Computed values

SbSe$_{2}$(010) slab (space group C2/m), atoms: as cut by r2SCAN+rVV10 → IE (semilocal DFT) 5.19 eV, E$_{vac}$ − E$_{CBM}$ (semilocal DFT) 4.43 eV